Calculated properties

Crystal & Method & Remark & Bond dissociation energy at 0 K [eV] \\
\hline
gas-phase dissociation S(NHMe)(NEtMe) → S(NEtMe) + NHMe & B2GP-PLYP-D3(BJ)//ωB97X-D3(BJ) & not checked against measurements & 2.16 \\
gas-phase dissociation TeMe(NEt2) → Te(NEt2) + CH3 & CCSD(T)//ωB97X-D3(BJ) & not checked against measurements & 2.05 \\
gas-phase dissociation NiCpF → NiCp + F & CCSD(T)//ωB97X-D3(BJ) & not checked against measurements & 5.24 \\
the gas-phase dissociation BPhCl2 → BCl2 + Ph & B2GP-PLYP-D3(BJ)//ωB97X-D3(BJ) & not checked against measurements & 5.13 \\